amorphous HfO2 with 6.7 OH per nm², reaction Hf(NMe2)4 → HfC8H24N4(H)* (in which the surface's O-H bond parts, with what it took from the surface in brackets; Hf(NMe2)4 = tetrakis(dimethylamido)hafnium) at a full inhibitor layer of phenylphosphonic acid (bound by PhPO3H2 + OH* → PC6H5O3* + H* + H2O; 3.3 per nm²), less one molecule per cell,, 1.19 nm² cell
functional: r²SCAN+rVV10
remark: one patch of a glass that a learned potential made
reacting N-H distance at the transition state: 1.56 Å
reacting O-H distance at the transition state: 1.09 Å